Bi2MgMnSe4Br2 (C2/m)
functional: r²SCAN+rVV10
E_hull: 7 meV per atom
E_coh: 3.33 eV/atom
crystal density: 6.24 g/cc
formation energy per atom including spin-orbit coupling: -0.861 eV/atom

InMoO4F (C2/m, #12)
functional: DFT (r2SCAN)
hole effective mass along the b axis: 3.5 m_0
m_h at 11° to [001]: 7.3 m_0
effective hole mass along a direction tilted 11° from the normal to the b–c plane: 8.3 m_0

Rb2ThPuSe4 (P2/m, #10)
functional: r²SCAN+rVV10
nearest-neighbour Th–Se distance: 2.91 angstrom
nearest-neighbour Pu–Se distance: 2.99 angstrom
nearest-neighbour Rb–Se distance: 3.39 angstrom

Ba2PdTiO6 (Fm-3m, #225)
functional: DFT (r2SCAN)
electric field gradient V_zz at Ba: 0.00 ×10²¹ V/m²
electric field gradient V_zz at Pd: 0.00 ×10²¹ V/m²
electric field gradient V_zz at Ti: 0.00 ×10²¹ V/m²
electric field gradient V_zz at O: 13.6 ×10²¹ V/m²
asymmetry parameter of the electric field gradient at O: 0.00
magnitude of e²qQ/h at the O site: 8.40 MHz

Mg6Zn5Sn (Immm, #71)
functional: DFT (r2SCAN)
PDOS(E_F) of zinc 3d orbitals per eV per atom of Zn: 0.005
PDOS(E_F) of tin 5s orbitals per eV per atom of Sn: 0.034
PDOS(E_F) of tin 5p orbitals per eV per atom of Sn: 0.39

ScMgHfFe (P4mm)
functional: DFT (r2SCAN)
electric field gradient V_zz at Sc: 0.65 ×10²¹ V/m²
asymmetry parameter of the electric field gradient at Sc: 0.00
magnitude of e²qQ/h at the Sc site: 3.46 MHz
highest pure quadrupole resonance frequency of scandium: 0.741 MHz
electric field gradient V_zz at Mg: -0.32 ×10²¹ V/m²
asymmetry parameter of the electric field gradient at Mg: 0.00

K3NaCr2Cl9 (P-3m1, #164)
functional: r²SCAN+U+rVV10
average QTAIM atomic volume of K: 22.4 Å^3
average QTAIM atomic volume of Na: 8.0 Å^3
average QTAIM atomic volume of Cr: 9.9 Å^3
average QTAIM atomic volume of Cl: 30.2 Å^3

Cs4Ag6S5 (P31m)
functional: r²SCAN+rVV10 shifted to the HSE06 gap
long-wavelength limit of the optical refractive index n_∞: 2.08
electronic contribution to the dielectric constant: 4.34
index of refraction at 589 nm: 2.19
optical anisotropy Δn in the long-wavelength limit: 0.058
birefringence (λ = 589 nm): 0.079
V_d: 13